DFT results

triclinic (H₃O)₂(NO₂)(NO₃)₃ (P1, #1) by HSE06 -> calculated electronic band gap 5.10 eV
monoclinic RhAuSn₂ (100) surface (C2/m, #12) by RPA, on RPBE's structures -> CO adsorption energy (RPA) -0.79 eV
Pt5Cd3 (P4/mmm) by r2SCAN -> compression modulus 182 GPa
tetragonal Li₈Mg (001) surface (I4/mmm, #139) by r2SCAN -> surface energy γ 0.50 J m-2